DFT results

With r²SCAN, we obtain for Ti2LiAl3 (Cmmm) (on the lattice of Ti2ZnAl3) a density of states N(E) averaged over approximately E_F ± 0.2 eV of 0.480 states/eV per atom, a ħω_p (directional average) of 3.438 eV and an orientation-averaged ρλ product of 17.21 10⁻¹⁶ Ω m².

With HSE06, we obtain for Nb2PdSi2 (Immm) a density of states N(E) averaged over approximately E_F ± 0.2 eV of 0.229 states/eV per atom, a modulus of rigidity (Hill average) of 112.9 GPa, an E_VRH of 287.6 GPa, a Poisson's ratio ν_H in the Hill approximation of 0.274, a polycrystalline longitudinal sound velocity of 6.871 km s⁻¹ and a transverse wave speed c_T in a polycrystalline solid of 3.834 km s⁻¹.

Calculations on ScCoSi (P4/nmm) with HSE06 yield a density of states N(E) averaged over approximately E_F ± 0.2 eV of 0.294 states/eV per atom.

Calculations on Ti4TaV3Mn2 (Amm2) (+3% uniaxial strain along [100], other dimensions held) with HSE03+SOC yield a density of states N(E) averaged over approximately E_F ± 0.2 eV of 0.891 states/eV per atom.

Calculations on Mn2CoIn (P4mm) with LDA yield a density of states N(E) averaged over approximately E_F ± 0.2 eV of 0.946 states/eV per atom, a mean carrier speed at the Fermi energy of 2.014 10⁵ m/s, an electron spin polarization in an energy window around E_F of 18.03 % and a largest atomic spin magnetic moment of 3.223 Bohr magnetons.

Calculations on MgTl (Pm-3m) (on the lattice of LiTl) with LDA yield a density of states N(E) averaged over approximately E_F ± 0.2 eV of 0.283 states/eV per atom and a mean carrier speed at the Fermi energy of 17.43 10⁵ m/s.

With r²SCAN, we obtain for Pd4SnBi (F-43m) (on the lattice of Ag4SnBi) a density of states N(E) averaged over approximately E_F ± 0.2 eV of 1.063 states/eV per atom.

With rev-vdW-DF2, we obtain for MnP-type NiSi (Pnma) (+2.25% uniaxial strain along [010]) a density of states N(E) averaged over approximately E_F ± 0.2 eV of 0.260 states/eV per atom, an E(ε) − E(0) of 2.434 meV per atom and a uniaxial stress σ (positive in tension) of 3.073 GPa.

With LDA+U, we obtain for FeCuN (P4/nmm) a density of states N(E) averaged over approximately E_F ± 0.2 eV of 0.397 states/eV per atom, an electron spin polarization in an energy window around E_F of 3.05 % and a largest atomic spin magnetic moment of 3.433 Bohr magnetons.

Calculations on TiPtAg (P4/nmm) with AM05 yield a density of states N(E) averaged over approximately E_F ± 0.2 eV of 0.440 states/eV per atom.

With HSEsol, we obtain for ZnGa3Y4 (Imm2) a density of states N(E) averaged over approximately E_F ± 0.2 eV of 0.569 states/eV per atom.

Calculations on Y2PtIn (P4/mmm) with PBEsol yield a density of states N(E) averaged over approximately E_F ± 0.2 eV of 0.618 states/eV per atom, a modulus of rigidity (Hill average) of 30.48 GPa, an E_VRH of 81.51 GPa, a second-order elastic constant C11 of 128.6 GPa, a second-order elastic constant C12 of 63.51 GPa and a second-order elastic constant C13 of 73.29 GPa.

With HSEsol, we obtain for Nb4ZnGaC2 (P-6m2) a density of states N(E) averaged over approximately E_F ± 0.2 eV of 0.311 states/eV per atom.

Calculations on Nb2TaMo (Pmmm) with WC yield a density of states N(E) averaged over approximately E_F ± 0.2 eV of 1.131 states/eV per atom and a mean carrier speed at the Fermi energy of 5.435 10⁵ m/s.

With MN12-SX, we obtain for fluorite-type AuAl2 (+1.2% biaxial strain in the (001) plane) a density of states N(E) averaged over approximately E_F ± 0.2 eV of 0.274 states/eV per atom and a mean carrier speed at the Fermi energy of 11.96 10⁵ m/s.

Calculations on Rh2CuSi (P4/mmm) with PBEsol yield a density of states N(E) averaged over approximately E_F ± 0.2 eV of 0.407 states/eV per atom, a mean carrier speed at the Fermi energy of 4.600 10⁵ m/s, a modulus of rigidity (Hill average) of 88.68 GPa, an E_VRH of 235.5 GPa, a second-order elastic constant C11 of 359.7 GPa and a second-order elastic constant C12 of 183.4 GPa.

Calculations on TaPtSe3Te (Cm) (-3.6% biaxial strain in the (100) plane) with HSE06+D3(BJ) yield a density of states N(E) averaged over approximately E_F ± 0.2 eV of 0.429 states/eV per atom, an E(ε) − E(0) of 27.94 meV per atom and a mean in-plane stress σ_∥ (positive = tensile) of -5.785 GPa.

Calculations on Hf2NbCN (R3m) with r²SCAN yield a density of states N(E) averaged over approximately E_F ± 0.2 eV of 0.220 states/eV per atom, a ħω_p (directional average) of 2.797 eV, an in-plane Drude plasma frequency of 2.570 eV, a Drude ħω_p (c-axis component) of 3.202 eV, an orientation-averaged ρλ product of 29.15 10⁻¹⁶ Ω m² and a resistivity–mean free path product in the basal plane of 33.44 10⁻¹⁶ Ω m².

With PBEsol+SOC, we obtain for yuanjiangite (AuSn) (+1.2% biaxial strain in the (0001) plane) a density of states N(E) averaged over approximately E_F ± 0.2 eV of 0.344 states/eV per atom and a mean carrier speed at the Fermi energy of 11.00 10⁵ m/s.

With HSE06, we obtain for TiIr (Cmcm) a density of states N(E) averaged over approximately E_F ± 0.2 eV of 0.406 states/eV per atom and a ΔE (vs. Cmmm phase) of 16.23 meV per atom.

With SCAN+rVV10, we obtain for WTiNb2C4 (Pmm2) a density of states N(E) averaged over approximately E_F ± 0.2 eV of 0.493 states/eV per atom.

Calculations on Ga3SbN3As (P3m1) with HSE06 yield a density of states N(E) averaged over approximately E_F ± 0.2 eV of 0.096 states/eV per atom.

With HSE06, we obtain for ordered Ti2Ge0.5Si0.5 (I422) a density of states N(E) averaged over approximately E_F ± 0.2 eV of 0.367 states/eV per atom.

With optB88-vdW, we obtain for Ta2Pb (Cmcm) a density of states N(E) averaged over approximately E_F ± 0.2 eV of 0.533 states/eV per atom.